Cu substituting for Ni at the coincidence interface of NiAl(110) with Si-terminated 3C-SiC(111), substituting for Ni 1.1 Å from the interface plane, one solute atom per 1.16 nm², matched at 10:14 surface cells, rotated by 10.9°, SiC strained by 1.4% and -0.6%
functional: r2SCAN meta-GGA
remark: not checked against measurements; an idealized interface, with no sites tried inside the SiC
segregation energy relative to a substitutional site in bulk NiAl (negative = favorable segregation): -0.21 eV

Ti substituting for Al at the coincidence interface of NiAl(110) with N-terminated wurtzite AlN(000-1), one solute atom per 0.93 nm², matched at 8:11 surface cells, rotated by 12.4°, AlN strained by 3.7% and -2.7%
functional: RPBE
remark: not checked against measurements; an idealized interface, with no sites tried inside the AlN
solute binding energy at the most stable site relative to a substitutional site in bulk NiAl, negative if bound: -0.68 eV

Co substituting for Al at the Σ5 (210)[001] symmetric tilt grain boundary in NiAl with the CsCl structure, solute on the Al site 3.5 Å away from the interface plane, boundary area of 0.73 nm² per solute atom
functional: r2SCAN meta-GGA
remark: not checked against measurements
segregation energy relative to a substitutional site in bulk NiAl (negative = favorable segregation): -0.04 eV

Mo_Al substitutional defect at the coincidence interface between NiAl(110) and O-terminated SiO₂(0001) (α-quartz), on the highest-compression Al site, 1 solute per 1.74 nm², 15:8 surface-cell ratio, 30° in-plane rotation, SiO₂ under 2.9% and 0.8% strain
functional: r2SCAN meta-GGA
remark: not checked against measurements; an idealized interface, with no sites tried inside the SiO2; the partner has distorted
segregation energy relative to a substitutional site in bulk NiAl (negative = favorable segregation): 1.27 eV